First-principles data

crystal  symmetry  case  method  result
HfPt2Ga  P63/mmc  -  optB88-vdW  N(E) within ~0.2 eV of EF 0.447 states/eV per atom
orthorhombic LaCuGa₂Al  Imm2  -  optB88-vdW  N(E) within ~0.2 eV of EF 0.267 states/eV per atom
monoclinic Mg₂CoZn₂In  C2/m  -  r²SCAN  N(E) within ~0.2 eV of EF 0.457 states/eV per atom
monoclinic MnSnS₄  P2/m  applied [010]–[001] shear of +3%  MS-PBEl  N(E) within ~0.2 eV of EF 0.052 states/eV per atom; spin polarization near the Fermi level 24.21 %; largest single-site spin moment (m_max) 3.092 μB
tetragonal HfPt₂Au  I4/mmm  biaxial ε∥ = +0.5%, (001) plane  r²SCAN  N(E) within ~0.2 eV of EF 0.273 states/eV per atom; ⟨vF⟩ 7.190 10⁵ m/s; strain energy per atom 0.655 meV atom⁻¹; average in-plane stress (tensile positive) 1.373 GPa
MoV  Pm-3m  -  DFT-LDA  N(E) within ~0.2 eV of EF 0.626 states/eV per atom; ⟨vF⟩ 7.236 10⁵ m/s; Hill-averaged shear modulus GH 81.01 GPa; Young's modulus E in the Hill approximation 219.8 GPa; elastic constant C11 432.8 GPa; elastic constant C12 166.5 GPa
tetragonal HfZr₃Ag₂  P4mm  -  r²SCAN  N(E) within ~0.2 eV of EF 0.499 states/eV per atom
trigonal Bi₃Sb₂Se  P3̄m1  at the lattice parameters of Bi₃Sb₂Te  GGA-PBEsol  N(E) within ~0.2 eV of EF 0.651 states/eV per atom
tetragonal SrPt₂B₂C  I4/mmm  -  HSE  N(E) within ~0.2 eV of EF 0.120 states/eV per atom
rhombohedral Ti₂W₅  R3̄m  -  DFT-LDA  N(E) within ~0.2 eV of EF 0.834 states/eV per atom
CuAl2-type In₂Cu  -  -  HISS  N(E) within ~0.2 eV of EF 0.259 states/eV per atom
tetragonal Ti₂Pt₂Ag₂InAl  P4̄m2  -  r²SCAN  N(E) within ~0.2 eV of EF 0.448 states/eV per atom
InSnSb  P3m1  -  GGA-PBEsol  N(E) within ~0.2 eV of EF 0.402 states/eV per atom; ⟨vF⟩ 8.736 10⁵ m/s
orthorhombic TiMo₂  Cmme  -  r²SCAN  N(E) within ~0.2 eV of EF 1.153 states/eV per atom; direction-averaged Drude plasma frequency 5.663 eV; ρ0λ averaged over transport directions 7.275 10⁻¹⁶ Ω m²
Sr2AgAl  Fm-3m  on the lattice of Sr2AgZn  r2SCAN-L  N(E) within ~0.2 eV of EF 0.831 states/eV per atom; ⟨vF⟩ 4.354 10⁵ m/s
orthorhombic HfNb₃C₂N₂  Pmmm  -  HSE12  N(E) within ~0.2 eV of EF 0.306 states/eV per atom